Experimentally, SnCa2O4 (Pbam) at ambient pressure has a band gap of 5.05 eV. We ran r²SCAN+D3(BJ)-ATM on SnCa2O4 in Pbam (at 12 GPa) and found that its theoretical minimum vertical band gap is 3.945 eV.
We ran PBEsol on YCaSbS in R3m and found that its θ_D from elastic constants is 307.1 K.
We ran PBEsol on ordered In0.5Al0.5N in Pmn2_1 (-0.8% uniaxial strain along [010]) and found that its volume is 12.7 Å³/atom.
We ran r2SCAN on PdRuO2 in R-3m and found that its volume is 11.5 Å³/atom.
When BiNa2Cs in Pmmn is calculated with r2SCAN, the theoretical minimum vertical band gap is 0.416 eV.
We ran r²SCAN-L on Ru2CaGeAs in I4mm and found that its theoretical electronic band gap is 0.00 eV.
When Au2VZr5 in P-4m2 is calculated with SCAN+rVV10 (remark: not the ground state), the magnetic moment is 0.23 Bohr magnetons per atom.
When CdIrSr2 in Cm (+2.25% biaxial strain in the (001) plane, other dimensions held) is calculated with PBEsol, the lowest zone-centre optic mode frequency (negative when imaginary) is 75.80 cm⁻¹.
We ran r²SCAN-L on AgPtCd2 in P4/mmm and found that its volume is 18.4 Å³/atom.
When SnZn2Ti2 in Cmmm is calculated with r2SCAN, the EPC constant λ is 0.303 and the mean free path of electrons at room temperature is 3.926 nm.
We ran HSE06 on ordered SrSe0.5Te0.5 in R3m and found that its theoretical minimum vertical band gap is 3.058 eV.
We ran PBEsol on Ni3Si in Pm-3m (+1% uniaxial strain along [110]) and found that its volume is 10.4 Å³/atom.
We ran EAM (force field) on Al2CuW3 in P2/m and found that its lowest zone-centre optic mode frequency (negative when imaginary) is -47.87 cm⁻¹.
When MoRh2Zn in I4/mmm is calculated with PET-OMAD-S (machine-learned potential) (remark: without LO-TO splitting), the highest phonon wavenumber at q = 0 (without LO–TO splitting) is 216 cm⁻¹.
We ran WC on Lu2TeSeH2 in P-6m2 (1 + 1 superlattice) and found that its direction-averaged hole mass m_h (harmonic mean) is 0.168 mₑ.
When CdAg2Se4 in I4_1/a is calculated with HSE06 (remark: doubtful: the cell's symmetry or starting geometry may have kept it from a lower structure), the DOS within ~0.4 eV of E_F is 0.219 states/eV per atom.